Calculated properties

## orthorhombic Nb2CN (Amm2)
r²SCAN+rVV10 results
ΔHf: -0.84 eV/atom

## tetragonal Ir2CdAl (P4/mmm)
HSE03 results
density of states within about 0.2 eV of the Fermi energy: 0.234 states/eV per atom
Fermi-surface average of vF: 9.536 10⁵ m/s
G_VRH: 97.42 GPa
VRH-averaged elastic modulus E: 252.0 GPa
elastic constant C11: 333.9 GPa
elastic constant C12: 133.5 GPa